First-principles data

r2SCAN shifted to the HSE06 gap run on kusachiite (Bi2CuO4) finished: long-wavelength index of refraction = 2.26, high-frequency relative permittivity = 5.11, real part of the complex refractive index at 589 nm = 2.35, static electronic birefringence = 0.065, Δn at 589 nm = 0.093, Abbe value = 17
r2SCAN+U shifted to the HSE06 gap run on CrP3O9 (space group P21/c, No. 14) finished: long-wavelength index of refraction = 1.54, high-frequency relative permittivity = 2.39, real part of the complex refractive index at 589 nm = 1.56, static electronic birefringence = 0.025, Δn at 589 nm = 0.027, Abbe value = 60
r2SCAN+rVV10 shifted to the HSE06 gap run on Ba3GaS4Br (space group Pnma) finished: long-wavelength index of refraction = 2.16, high-frequency relative permittivity = 4.65, real part of the complex refractive index at 589 nm = 2.23, static electronic birefringence = 0.050, Δn at 589 nm = 0.054, Abbe value = 21
r2SCAN shifted to the HSE06 gap run on K3Na4Si3(BF4)F18 (space group Imm2, No. 44) finished: long-wavelength index of refraction = 1.35, high-frequency relative permittivity = 1.81, real part of the complex refractive index at 589 nm = 1.35, static electronic birefringence = 0.001, Δn at 589 nm = 0.001, Abbe value = 140
r2SCAN+U shifted to the HSE06 gap run on Sr3CoTaO7 (space group Aea2) finished: long-wavelength index of refraction = 2.05, high-frequency relative permittivity = 4.22, real part of the complex refractive index at 589 nm = 2.13, static electronic birefringence = 0.057, Δn at 589 nm = 0.092, absorption threshold for vertical transitions at α = 1 μm⁻¹ = 3.00 eV
r2SCAN shifted to the HSE06 gap run on YTaO2(TeO3)2 (space group Cmce) finished: long-wavelength index of refraction = 2.08, high-frequency relative permittivity = 4.33, real part of the complex refractive index at 589 nm = 2.13, static electronic birefringence = 0.123, Δn at 589 nm = 0.138, Abbe value = 29
r2SCAN+rVV10 shifted to the HSE06 gap run on CsTlBr4 (space group P212121, No. 19) finished: long-wavelength index of refraction = 1.95, high-frequency relative permittivity = 3.82, real part of the complex refractive index at 589 nm = 2.07, static electronic birefringence = 0.031, Δn at 589 nm = 0.030, Abbe value = 8.9
r2SCAN+rVV10 shifted to the HSE06 gap run on Tl2YBiSe4 (space group P2/m, No. 10) finished: long-wavelength index of refraction = 3.30, high-frequency relative permittivity = 10.9, real part of the complex refractive index at 589 nm = 4.11, static electronic birefringence = 0.130, Δn at 589 nm = 0.240, absorption threshold for vertical transitions at α = 1 μm⁻¹ = 1.72 eV
r2SCAN+rVV10 shifted to the HSE06 gap run on Sr4SbPBr2 (space group P2/m, No. 10) finished: long-wavelength index of refraction = 2.36, high-frequency relative permittivity = 5.57, real part of the complex refractive index at 589 nm = 2.78, static electronic birefringence = 0.048, Δn at 589 nm = 0.289, absorption threshold for vertical transitions at α = 1 μm⁻¹ = 1.68 eV
r2SCAN shifted to the HSE06 gap run on CaMgMo2O8 (space group I-4m2, No. 119) finished: long-wavelength index of refraction = 1.97, high-frequency relative permittivity = 3.88, real part of the complex refractive index at 589 nm = 2.01, static electronic birefringence = 0.097, Δn at 589 nm = 0.104, Abbe value = 31
r2SCAN+rVV10 shifted to the HSE06 gap run on C16H14Cl2Mo2N6O5 (space group P-1, No. 2) finished: long-wavelength index of refraction = 1.90, high-frequency relative permittivity = 3.62, real part of the complex refractive index at 589 nm = 1.98, static electronic birefringence = 0.362, Δn at 589 nm = 0.410, Abbe value = 14
r2SCAN+rVV10 shifted to the HSE06 gap run on chalcopyrite MgSnAs2 (space group I-42d, No. 122) finished: long-wavelength index of refraction = 3.09, high-frequency relative permittivity = 9.57, real part of the complex refractive index at 589 nm = 3.75, static electronic birefringence = 0.043, Δn at 589 nm = 0.104, absorption threshold for vertical transitions at α = 1 μm⁻¹ = 1.41 eV
r2SCAN shifted to the HSE06 gap run on K4Nb2Si8O23 (space group P-1, No. 2) finished: long-wavelength index of refraction = 1.62, high-frequency relative permittivity = 2.63, real part of the complex refractive index at 589 nm = 1.64, static electronic birefringence = 0.045, Δn at 589 nm = 0.048, Abbe value = 50
r2SCAN+rVV10 shifted to the HSE06 gap run on Ba4NpS6 (space group R-3c) finished: long-wavelength index of refraction = 2.20, high-frequency relative permittivity = 4.85, real part of the complex refractive index at 589 nm = 2.30, static electronic birefringence = 0.023, Δn at 589 nm = 0.022, absorption threshold for vertical transitions at α = 1 μm⁻¹ = 2.84 eV
r2SCAN shifted to the HSE06 gap + spin-orbit coupling run on ordered RbI0.375Br0.125Cl0.5 (space group R-3m, No. 166) finished: long-wavelength index of refraction = 1.63, high-frequency relative permittivity = 2.64, real part of the complex refractive index at 589 nm = 1.65, static electronic birefringence = 0.006, Δn at 589 nm = 0.006, Abbe value = 34
r2SCAN+rVV10 shifted to the HSE06 gap run on SrLaAsTe (space group R3m, No. 160) finished: long-wavelength index of refraction = 2.84, high-frequency relative permittivity = 8.09, real part of the complex refractive index at 589 nm = 3.56, static electronic birefringence = 0.092, Δn at 589 nm = 0.018, absorption threshold for vertical transitions at α = 1 μm⁻¹ = 1.82 eV